Simulation summary

[a mean-field microkinetic model on rev-vdW-DF2 (worse than guessing on published processes)] thermal ALD of Ir on Ir(111) using sequential pulses of CpIr(C2H4)2, NH3 and H2, doses: 10 Pa for 2 s then 100 Pa for 10 s then 100 Pa for 10 s, with 5 s purges (remark: this model missed its lab check; the model has no sink for the precursor's carbon, so any that stays limits growth; no growth of Ir, with solid C favoured; that may be false, as this functional puts deposition too far uphill): net number of Ir atoms deposited per unit area per cycle at 200 °C = 0.0093 atoms/nm², net number of Ir atoms deposited per unit area per cycle at 300 °C = 0.14 atoms/nm²